Computed values

Cs2SeCl6 [Fm-3m], neutral V(Se), 36 atoms per supercell
functional: DFT (r2SCAN)
average nearest-neighbor outward relaxation at the defect site: -0.130 Å
maximum host-atom displacement Δr_max: 0.763 Å

A15 Nb3Ir, Co(Ir), substitution level 1/8
functional: DFT (r2SCAN)
unit-cell parameter a: 5.139 Å
mean dopant–neighbour distance over the 12 closest atoms: 2.853 Å
relative change in volume per atom: -0.589 %

MgCd5Ga2 [Amm2]
functional: DFT (r2SCAN)
density of states N(E) averaged over approximately EF ± 0.4 eV: 0.327 states/eV per atom

HfPtNi4 [F-43m], Co substituting for Pt, 1 in 4
functional: DFT-PBEsol
energy of substitution: 1.57 eV

β-Ge3N4, Cu(Ge), substitution level 1/18
functional: PBEsol+DMFT
maximum PM-phase persistent d-shell moment: 0.057 Bohr magnetons
maximum equal-time d-shell moment: 0.444 Bohr magnetons

CoCu2Al3 [P3m1], neutral Co(Al) (next to 9 Al and 3 Co), 54 atoms per supercell
functional: DFT (r2SCAN)
density of states N(E) averaged over approximately EF ± 0.4 eV: 0.432 states/eV per atom
DOS spin polarization near EF: -23.32 %
net μ_spin per cell: 9.173 Bohr magnetons
max. atomic spin moment ms: 1.272 Bohr magnetons

Cs2IrCl4Br2 [I4/mmm]
functional: DFT-PBEsol
formation energy from the elements: -1.26 eV atom⁻¹

Mn2IrCo2NiGa2 [P-4m2], Pt substituting for Ni, 1 in 4
functional: DFT (r2SCAN)
density of states N(E) averaged over approximately EF ± 0.4 eV: 0.430 states/eV per atom
DOS spin polarization near EF: 26.91 %
net μ_spin per cell: 37.71 Bohr magnetons
max. atomic spin moment ms: 3.463 Bohr magnetons